Calculated properties

## tetragonal Zn2OS (space group I-42d)
rMS-RPBEl results
remark: doubtful: it includes the strain energy of another functional's geometry
formation energy: -0.91 eV per atom

## orthorhombic V3CrFe10 (space group Amm2)
r²SCAN results
remark: doubtful
formation energy: -0.02 eV per atom

## PbO2 (space group C2/m)
TM results
remark: doubtful: it includes the strain energy of another functional's geometry
formation energy: -0.91 eV per atom
measured: PbO2 (tetragonal, P42/mnm): formation enthalpy = -276.6 kJ/mol (293 K)

## InAl5Se5S (space group Cm)
LDA results
remark: doubtful: it includes the strain energy of another functional's geometry
formation energy: -0.68 eV per atom

## SnSi3O8 (space group P3)
HSE06 results
formation energy: -2.56 eV per atom

## Rb5CuSb2 (space group R-3m)
r²SCAN results
formation energy: -0.47 eV per atom

## orthorhombic TaMoTe4 (space group Pmn2_1), sheet, 1 layer
r²SCAN+SOC results
remark: doubtful: it includes the strain energy of another functional's geometry
formation energy: -0.32 eV per atom

## trigonal BaCa2RuFe2O9 (space group P3m1)
r²SCAN results
formation energy: -2.15 eV per atom

## VWIrRh5 (space group Amm2)
MS-B86bl results
formation energy: -0.40 eV per atom

## tetragonal U4Sb4BiAs3 (space group I-42m)
PET-OMat-S (machine-learned potential) results
formation energy: -0.28 eV per atom

## orthorhombic Hf2ZrTiSi8 (space group C222)
r²SCAN results
formation energy: -0.49 eV per atom

## trigonal PbZnTe2 (space group P3m1), sheet, 1 layer
r²SCAN+D3(BJ) results
formation energy: -0.25 eV per atom

## ZrRuIn (space group Cmcm)
MS-PBEl results
remark: doubtful: it includes the strain energy of another functional's geometry
formation energy: -0.41 eV per atom

## YSc5C2 (space group C2/m)
r²SCAN results
formation energy: -0.39 eV per atom

## tetragonal Nb4Ir5 (space group I4/mmm)
r²SCAN results
remark: doubtful: the cell's symmetry or starting geometry may have kept it from a lower structure
formation energy: -0.55 eV per atom

## hexagonal Bi2Si3O9 (space group P6_3/m)
PBEsol results
formation energy: -2.35 eV per atom